Computed values

| Compound | System | Method | Remark | Integrated IR absorption intensity per cell, summed over both in-plane polarisations [km/mol] |
|---|---|---|---|---|
| amorphous SiO2 with 4.1 OH per nm² | band of the O-H stretch of hydrogen-bonded OH bonded to Si (one mode per cell) at the reacting site after the step O-H* + O-HfBr3* → (O)2HfBr2* + HBr (earlier: HfBr4 binds at O-H and loses Br as HBr), 1.5 nm² cell | PBEsol | not checked against measurements; one small patch, and a learned potential made the glass; the product may have lower forms; rough, from few k-points | 1900 |